Simulation summary

Hf4Zr3Ti3Cu2 (R-3m); SOGGA; N(E) within ~0.4 eV of EF 1.333 states/eV per atom
PtScMg (Pnma), neutral Sc-on-Mg antisite defect (Sc_Mg), supercell size: 24 atoms; DFT (PBEsol); N(E) within ~0.4 eV of EF 0.723 states/eV per atom
tellurium (Pm-3m); rMS-RPBEl; N(E) within ~0.4 eV of EF 0.587 states/eV per atom
Ta6Y3ON11 (Cm), middle dopant pair; DFT-LDA; N(E) within ~0.4 eV of EF 0.203 states/eV per atom
Pt2RuNb (P4/mmm); DFT (r2SCAN); N(E) within ~0.4 eV of EF 0.558 states/eV per atom
SnPd4Ba2Sb3 (P-4m2), neutral Sb vacancy defect (Vac_Sb) (5-fold site), supercell size: 30 atoms; r²SCAN+SOC; N(E) within ~0.4 eV of EF 0.451 states/eV per atom
RuMoNb2 (Fm-3m), Fe replacing Mo (Fe_Mo), 1/8 substitution; r²SCAN+rVV10; N(E) within ~0.4 eV of EF 0.478 states/eV per atom; electron spin polarization in an energy window around EF 3.68 %; net μ_spin per cell 1.996 μB; largest atomic spin magnetic moment 2.355 μB
RhAuSn2 (P-3m1); MS-PBEl; N(E) within ~0.4 eV of EF 0.445 states/eV per atom